Calculated properties

Q: What does r²SCAN+U give for Mg3CoO4 (Pm-3m)?
A: The net magnetic moment is 0.00 μB per atom.

Task: estimate the DFT-PBE result for Mn2FeCoSb4 (P2/m).
Answer: net magnetic moment 0.92 μB per atom

Task: estimate the DFT-r2SCAN result for SrYOs3Si3 (P4/nmm).
Answer: net magnetic moment 0.00 μB per atom

Task: estimate the DFT-HSE06 result for LiMnCrF6 (P42nm).
Answer: net magnetic moment 0.00 μB per atom
Experimentally, LiMnCrF6 (phase not stated) has a saturation moment per atom of 0.456 μB (4.2 K).

Task: estimate the DFT-r2SCAN result for GdTiN2 (R-3m).
Answer: net magnetic moment 1.73 μB per atom

Q: What does DFT-r2SCAN give for BaCdOS (P63mc)?
A: The net magnetic moment is 0.00 μB per atom.

Q: What does DFT-r2SCAN give for ScMgFe3Co (R3m)?
A: The net magnetic moment is 1.31 μB per atom.

Task: estimate the r²SCAN+rVV10 result for AcScSb (I4/mmm).
Answer: net magnetic moment 0.19 μB per atom

Q: What does DFT-r2SCAN give for Zr3Ni2RhAl3 (P-62m)?
A: The net magnetic moment is 0.00 μB per atom.

Task: estimate the r²SCAN+rVV10 result for La4MgZnSi4 (P4/m).
Answer: net magnetic moment 0.00 μB per atom

Task: estimate the HSEsol result for MgAl2Se4 (R3m).
Answer: net magnetic moment 0.00 μB per atom

Q: What does DFT-HSE06 give for Li7Fe6O13 (P1)?
A: The net magnetic moment is 0.04 μB per atom.

Q: What does DFT-PBE give for Rb2CuF6 (I4/mmm)?
A: The net magnetic moment is 0.11 μB per atom.

Q: What does r²SCAN+rVV10 give for Zr2Ni3Si (P63/mmc)?
A: The net magnetic moment is 0.00 μB per atom.

Q: What does DFT-r2SCAN give for Sr3Ga2As4 (C2/c)?
A: The net magnetic moment is 0.00 μB per atom.

Q: What does DFT-r2SCAN give for Ni9H (I-4m2)?
A: The net magnetic moment is 0.62 μB per atom.